DFT results

PBEsol predicts that Mg₂HfO₄ in Fd3̄m (external pressure of 12 GPa) (remark: without LO-TO splitting) has a highest-frequency Γ mode without LO–TO splitting of 834 cm-1.